First-principles data

LDA gives Ga2Al3As2P3 [Cm] a hole mass (harmonic mean over directions) of 0.349 m_e.

PBE gives In2Ga2AlSb5 [R3m] a formation energy of -0.12 eV/atom.

PBEsol gives a (11-20) film of NiCu (thickness ≈ 7 Å, indexed as {110} in the underlying cubic cell) a density of states within about 0.2 eV of the Fermi level of 1.049 states/eV per atom, a spin polarisation near the Fermi level of -58.33 % and a largest spin moment on one atom of 0.523 μB.

PBE gives the (101) face of beta-elemental tin (17.0 Å thick) a surface energy of 0.41 J/m2. In experiments on Sn (I41/amd), the mean surface energy is 0.68 J/m² (solid at melting point).

RPBE predicts that Sn on the Sb site (site 1 of 2) in Ga3AsSb2 [P3m1] (1 of 8 replaced) (remark: doubtful: it includes the strain energy of another functional's geometry) has a substitution energy of 0.74 eV.

PBEsol predicts that a neutral N self-interstitial in Hf2N2S [Immm] (25-atom supercell) has a net spin moment of the cell of 1 μB and a largest spin moment on one atom of 0.264 μB.

AM05 gives Si on the P site in alpha-BaSnP2O8 (with 12.5% silicon) a net spin moment of the cell of 0.991 μB and a largest spin moment on one atom of 0.436 μB.

PBE+D3(BJ) predicts that a neutral Ge vacancy (site 1 of 2) in GeSi2N4 [Pm] (28-site supercell, all Δμ = 0 relative to the elemental phases) (remark: doubtful: it includes the strain energy of another functional's geometry) has a formation energy of 8.66 eV.

PBEsol gives the (001) face of MgCuAs [P4/nmm] (12.5 Å thick) a surface energy of 0.66 J/m2.

PBE predicts that a (11-20) film of AlBN2 (~7 Å thick, outermost N replaced by P) has a mean distance to the nearest neighbour of 1.653 Å, a height between the outermost atoms of 7.434 Å and a distance from a replaced site to the nearest atom of the rest of the film of 1.971 Å.

PBEsol predicts that neutral antisite Si on the Co sublattice in fluorite-type cobalt disilicide [Fm-3m] (24-atom supercell) has a density of states within about 0.4 eV of the Fermi level of 0.251 states/eV per atom.

PET-OMat-S (machine-learned potential) gives a neutral In vacancy (site 3 of 5) in In5Al3N8 [Cm] (32-atom cell, from the pure elements) a formation energy of 5.72 eV.

PBEsol predicts that a neutral Sn vacancy in zinc blende Si0.5Sn0.5 (Si-rich case, periodic cell with 32 atoms) has a formation energy of 3.76 eV.

HSEsol gives the (010) surface of gamma-CsPbI3 [Pnma] (4.9 Å film) a calculated smallest direct gap of 3.815 eV.

HSE06@PBE predicts that GaInO3 [R3c] has a calculated smallest direct gap of 3.355 eV. Measurements on GaInO3 (β-Ga2O3 type, C2/m) find a band gap of 3.3 eV (approximate).

PBEsol predicts that CaY2Se4 [P2/m] has a formation energy of -1.93 eV/atom.

r2SCAN gives IrRu3Rh6Ni2Al12 [Fmm2] a density of states within about 0.4 eV of the Fermi level of 0.260 states/eV per atom and an energy of mixing from Ru2Rh3NiAl6 and Ir2Rh3NiAl6 in the Pmmm structure of -10.30 meV/atom.

PW91 gives the (100) face of Ni3Fe [Pmmn] (6.0 Å thick) a work function of 4.93 eV.

PBE+D3(BJ) gives ordered InSe0.5S0.5 [R3m] a formation energy of -0.53 eV/atom.

AM05 predicts that Hg on the Al site in ordered Sc0.75Al0.25N [R-3m] (1 of 4 replaced) (remark: doubtful: a missing or small moment may come from starting with too little spin, or none) has a net spin moment of the cell of 0.000 μB and a largest spin moment on one atom of 0.000 μB.

PBE predicts that the (110) surface of zinc-blende SiGe [F-43m] (15.8 Å film, hydrogen-capped) has a distance between the film's outermost nuclei other than H of 13.79 Å and a shortest distance between two atoms other than H of 2.403 Å.

PBE+D3(BJ) gives ordered Sn0.5Ge0.5Bi2Te4 [Cm] a volume of 32.5 Å³/atom.

revTPSS predicts that CaGa2Si2 [I4/mmm] has a calculated band gap of 0.00 eV.

PBEsol predicts that a neutral As vacancy in KHgAs [P63/mmc] (24-atom cell) (remark: doubtful) has a net spin moment of the cell of 0.336 μB and a largest spin moment on one atom of 0.019 μB.